Calculated properties

Calculations on Cu2CdZnO4 in I-42m with PET-OMat-S (machine-learned potential) yield a bulk modulus of 128 GPa.

With DFT (PBEsol), we obtain for Nb3Ni2 in I4/mmm a bulk modulus of 198 GPa.

With DFT (PBEsol), we obtain for Al1 B2 N2 P1 in I-4m2 a bulk modulus of 217 GPa.

With DFT (PBEsol), we obtain for Na2 Sn1 Te4 Zn1 in I-4 a bulk modulus of 19 GPa.

Calculations on Ni2 Ta5 in I4/mmm with DFT (PBEsol) yield a bulk modulus of 216 GPa.

Calculations on CaPt3Ga4 in P4/mmm with DFT (PBEsol) yield a bulk modulus of 118 GPa.

With HSE12s, we obtain for MoPt2Ag in P4/mmm a bulk modulus of 200 GPa.

Calculations on Cu1 Pb1 S7 Y3 in P63 with PET-MAD-S 1.6 (machine-learned potential) yield a bulk modulus of 62 GPa.

With GFN1-xTB (tight binding), we obtain for ordered GaP0.2As0.8 in Imm2 a bulk modulus of 59 GPa.

Calculations on La3Tl2Ga in P-3m1 with HSE06 hybrid DFT yield a bulk modulus of 53 GPa.

With DFT (PBEsol), we obtain for In2 Mg1 Se2 Te2 in P1 a bulk modulus of 26 GPa.

With PET-OMAD-S (machine-learned potential), we obtain for Cd6 N1 Si2 in Fm-3m a bulk modulus of 77 GPa.

With PET-OMAD-S (machine-learned potential), we obtain for Ge2 Pt1 S2 Te1 in P3m1 a bulk modulus of 81 GPa.

With SevenNet-l3i5 (machine-learned potential), we obtain for MgTaAu2 in P4/mmm a bulk modulus of 146 GPa.

With BEEF-vdW, we obtain for Al1 Ga1 In2 Sb4 in P-4m2 a bulk modulus of 39 GPa.

Calculations on Al1 Pd2 Zn1 in P4/mmm with DFT (PBEsol) yield a bulk modulus of 167 GPa.

Calculations on Ag1 Al3 Co2 in P4/mmm with DFT (PBEsol) yield a bulk modulus of 151 GPa.

Calculations on C2 Hf1 Ta1 in Pmmn with DFT (PBEsol) yield a bulk modulus of 296 GPa.

Calculations on Pb2MgSnSe4 in P2/m with DFT (PBEsol) yield a bulk modulus of 56 GPa.

With PET-OMAD-S (machine-learned potential), we obtain for Bi1 Na3 S4 in I-42m a bulk modulus of 23 GPa.

Calculations on ordered ZnSe0.5Te0.5 in P3m1 with MACE-MPA-0+D3(BJ) (machine-learned potential) yield a bulk modulus of 54 GPa.

With HSE06 hybrid DFT, we obtain for Ge1 Mg1 Pd1 Sn1 Sr1 in C2221 a bulk modulus of 62 GPa.

With HSEsol, we obtain for Co2 In1 Zn1 in P4/mmm a bulk modulus of 178 GPa.

Calculations on LuWO4 in Cmmm with DFT (PBEsol) yield a bulk modulus of 201 GPa.